1. freestanding (001)-oriented Hf0.5Zr0.5O2 thin film 6 cation layers thick, cut from the ferroelectric orthorhombic Pca2_1 phase, polar axis along c, alternating Hf and Zr planes, 4 H2O adsorbed on each surface and 1 H⁺ transferred from the positive to the negative surface per 26 Å² cell: PBEsol on r²SCAN+rVV10 geometries (remark: not checked against measurements) surface energy (mean of both faces, relative to the crystal and free H2O at 0 K) -1.12 J m⁻², E_rel w.r.t. monoclinic P21/c bulk and H2O(g) at 0 K -251.6 meV per cation, E_rel of the parent crystal (reference: bulk monoclinic P21/c) 55.8 meV per cation
2. a free-standing (001) film of 6 cation layers cut from tetragonal (P42/nmc) ZrO2, indexed on a 3.6 × 3.6 × 5.2 Å cell, 1×2 cell, bare: LDA on r²SCAN+rVV10 geometries (remark: not checked against measurements) surface energy (mean of both faces) 1.67 J m⁻², total energy relative to the bulk m-phase (P21/c) 502.8 meV per cation, E_rel of the parent crystal (reference: bulk monoclinic P21/c) 54.7 meV per cation, size of the vacuum-level shift from one face to the other 0.00 eV